{"compound": "fluorinated m-ZrO2(001) [7.5 bridging F nm⁻², 2.8 O nm⁻² → 2 F each]", "system": "1.07 nm² supercell", "method": "r²SCAN+rVV10", "remark": "a rebuilt layer, which a real surface needn't reach; from a provisional projection", "arithmetic mean of the F-Zr ICOHP over added F atoms bonded to 1 Zr [eV]": -6.95, "mean F-Zr bond order (ICOBI) for added F bonded to 1 Zr": 0.90}